- clean m-HfO₂(001), surface Hf atom (bonded to 5 O, and to F of the adsorbate; 0.9 Å below the adsorbate-free surface's top heavy atom; Hf-O 1.92 to 2.41 Å, Hf-adsorbate F 2.08 Å) beside reacted hexafluorobutadiene (split into C4F4 (on Hf and O) and 2 × F (on Hf)), surface coverage 0.95 nm⁻²: PBEsol ΔSCF on r²SCAN+rVV10 geometries (remark: its lab check passed, but had no case like this; the surface is metastable, as it has a lower form; other products may be lower; less sure for a transition metal in a compound) Hf 4f7/2 BE shift from the substrate signal 0.33 eV